cubic CdF$_{2}$
functional: GW (G0W0@PBE)
calculated bandgap energy: 5.5 eV
lab value: band gap 8.0 eV (cubic fluorite)

rock-salt BaTe (space group Fm-3m), +0.75% uniaxial strain along [110]
functional: LDA
calculated bandgap energy: 1.8 eV

rhombohedral Re$_{3}$Ta$_{2}$ (space group R$\bar{3}$m)
functional: PBE+rVV10L
calculated bandgap energy: 0.0 eV
lab value: Re3Ta2 (phase not stated): band gap 0 eV (a metal, no gap)

Nb3TaN4 (space group P-6m2)
functional: AM05
calculated bandgap energy: 0.0 eV